{"formula": "Ti3SiN2", "sg": "P63/mmc", "xc": "optB88-vdW", "calculated band gap [eV]": 0.00}
{"formula": "BaAg₂Ge₂", "sg": "No. 139", "xc": "HSE12s+SOC", "calculated band gap [eV]": 0.00}
{"formula": "Ba3As2P4N8O6", "sg": "P-1", "xc": "HSE06", "calculated band gap [eV]": 5.35}
{"formula": "SrCa₃S₄", "sg": "No. 65", "xc": "WC", "calculated band gap [eV]": 2.26}
{"formula": "GeSi₂", "sg": "No. 156", "case": "+2.4% uniaxial strain along [0001]", "xc": "MS1", "calculated band gap [eV]": 1.01}
{"formula": "Hf₂GaSi₃", "sg": "No. 166", "case": "on the lattice of Hf2GaAl3", "xc": "r2SCAN", "calculated band gap [eV]": 0.00}
{"formula": "In₃GaP₂Sb₂", "sg": "No. 8", "xc": "B3PW91", "calculated band gap [eV]": 0.64}
{"formula": "In₄AlP₃N₂", "sg": "No. 8", "xc": "rev-vdW-DF2", "calculated band gap [eV]": 0.00}
{"formula": "GaAl₂P₃", "sg": "No. 44", "case": "+1% biaxial strain in the (001) plane", "xc": "PBEsol+D3(BJ)", "calculated band gap [eV]": 1.33}
{"formula": "YHfPt4Ge2", "sg": "P-6m2", "xc": "HSE06", "calculated band gap [eV]": 0.00}
{"formula": "Ca2AgO6I", "sg": "R3", "case": "+3% uniaxial strain along [1-100]", "xc": "GW (G₀W₀@HSE06)", "calculated band gap [eV]": 3.84}
{"formula": "CsAlC2S3O3", "sg": "P1", "xc": "HSE06", "calculated band gap [eV]": 2.99}
{"formula": "Al₆P₂AsSb₃", "sg": "No. 156", "xc": "r²SCAN+D3(BJ)", "calculated band gap [eV]": 0.66}
{"formula": "Na₃Sr₃AsSb₂", "sg": "No. 189", "case": "at 3 GPa", "xc": "vdW-DF2", "calculated band gap [eV]": 1.14}
{"formula": "Ca3As2", "sg": "P-3m1", "xc": "BEEF-vdW", "remark": "doubtful: it relaxed to a cell whose proportions differ from the given one's by over 8%", "calculated band gap [eV]": 1.48}
{"formula": "NiSn4", "sg": "I4/mmm", "case": "-1.2% biaxial strain in the (001) plane", "xc": "HSE06", "calculated band gap [eV]": 0.00}
{"formula": "HgZn₄Te₅", "sg": "No. 119", "case": "+2.4% shear strain between [100] and [001]", "xc": "HSE06", "calculated band gap [eV]": 1.51}
{"formula": "YNbN₂", "sg": "No. 194", "xc": "optB86b-vdW", "calculated band gap [eV]": 0.00}
{"formula": "InAl₃AsSb₃", "sg": "No. 8", "case": "at 2 GPa", "xc": "r2SCAN", "calculated band gap [eV]": 0.82}
{"formula": "Y₂RuCo₃", "sg": "No. 166", "case": "on the lattice of Sc2RuCo3", "xc": "HISS", "calculated band gap [eV]": 0.00}
{"formula": "ZnBiAsSe", "sg": "No. 160", "xc": "HSE06", "calculated band gap [eV]": 0.57}
{"formula": "VWSi₂C₄", "sg": "No. 156", "case": "on the lattice of HfWSi2C4", "xc": "HSE06", "calculated band gap [eV]": 0.00}
{"formula": "PdCo₈", "sg": "No. 139", "case": "+3% biaxial strain in the (001) plane, other dimensions held", "xc": "HSE06", "remark": "doubtful: it relaxed to a cell whose proportions differ from the given one's by over 8%", "calculated band gap [eV]": 0.00}
{"formula": "MgY2Li", "sg": "P4mm", "xc": "r2SCAN", "calculated band gap [eV]": 0.00}
{"formula": "Fe₂PtPd", "sg": "No. 123", "case": "+1.6% biaxial strain in the (001) plane", "xc": "LDA", "calculated band gap [eV]": 0.00}
{"formula": "HfTi₂Te₆", "sg": "No. 162", "case": "-2% biaxial strain in the (0001) plane", "xc": "HSE06+D3(BJ)", "calculated band gap [eV]": 0.00}
{"formula": "B2PAs", "sg": "I-42d", "case": "-4.5% uniaxial strain along [110], other dimensions held", "xc": "HISS", "calculated band gap [eV]": 1.78}
{"formula": "PdPbF₆", "sg": "No. 148", "xc": "GW (G₀W₀@HSE06)", "calculated band gap [eV]": 5.29}
{"formula": "YSF", "sg": "No. 62", "case": "-2% biaxial strain in the (001) plane", "xc": "M08-SO", "calculated band gap [eV]": 6.33}
{"formula": "SrCdO₂", "sg": "No. 166", "xc": "HSE06", "calculated band gap [eV]": 3.12}
{"formula": "AgRhPt2Al4", "sg": "P4mm", "xc": "HSE06", "calculated band gap [eV]": 0.00}
{"formula": "MgZn2S3", "sg": "R3m", "case": "on the lattice of CdZn2S3", "xc": "HSE06", "calculated band gap [eV]": 3.50}